We ran r²SCAN on TiMn<sub>7</sub>Co<sub>16</sub>Si<sub>8</sub> in Fm-3m, No. 225 and found that its density is 7.56 g/cm³, its energy above competing phases is -3 meV/atom, its cohesive energy is 4.90 eV/atom and its states at Fermi level is 0.21 per eV per atom.

When Sn<sub>4</sub>Si in P-1, No. 2 is calculated with r²SCAN, the density is 5.27 g/cm³, the energy above competing phases is 66 meV/atom, the cohesive energy is 3.48 eV/atom and the states at Fermi level is 0.00 per eV per atom.

When CoGeNS<sub>2</sub> in Pnma, No. 62 is calculated with r2SCAN+rVV10, the density is 4.70 g/cm³, the energy above competing phases is 110 meV/atom and the cohesive energy is 4.30 eV/atom.

When TiVGa in P6<sub>3</sub>/mmc, No. 194 is calculated with GGA-PBEsol, the density is 6.50 g/cm³, the energy above competing phases is 20 meV/atom and the states at Fermi level is 0.51 per eV per atom.

We ran r²SCAN on Nb<sub>2</sub>MoO<sub>6</sub> in P2/c, No. 13 and found that its density is 6.19 g/cm³, its energy above competing phases is 25 meV/atom and its cohesive energy is 6.52 eV/atom.

When La<sub>3</sub>Ru<sub>7</sub> in P321, No. 150 is calculated with r²SCAN, the density is 9.26 g/cm³, the energy above competing phases is 73 meV/atom, the cohesive energy is 5.66 eV/atom and the states at Fermi level is 0.69 per eV per atom.

Experimentally, Nd2Se3 (I-43d) has a density of 6.67 g/cm³. We ran r²SCAN on Nd<sub>2</sub>Se<sub>3</sub> in Pnma, No. 62 (spin polarization neglected) and found that its density is 6.48 g/cm³.

We ran r2SCAN+U on Cu<sub>5</sub>Co<sub>13</sub>O<sub>24</sub> in Cm, No. 8 and found that its density is 6.26 g/cm³ and its energy above competing phases is 4 meV/atom.

When MoH<sub>2</sub>F<sub>8</sub> in C2, No. 5 is calculated with r2SCAN+rVV10, the density is 3.06 g/cm³, the energy above competing phases is 49 meV/atom and the cohesive energy is 3.90 eV/atom.

When NdFeTe3 in C2/m is calculated with r2SCAN+rVV10, the density is 6.74 g/cm³, the energy above competing phases is 90 meV/atom and the states at Fermi level is 0.22 per eV per atom.

When Co2Au2O5 in P-3m1 is calculated with r2SCAN+U, the density is 8.81 g/cm³, the energy above competing phases is 91 meV/atom and the states at Fermi level is 0.10 per eV per atom.

We ran r2SCAN+rVV10 on ZrWSe<sub>4</sub> in P2/m, No. 10 and found that its density is 6.87 g/cm³, its energy above competing phases is 87 meV/atom, its cohesive energy is 5.20 eV/atom and its states at Fermi level is 0.06 per eV per atom.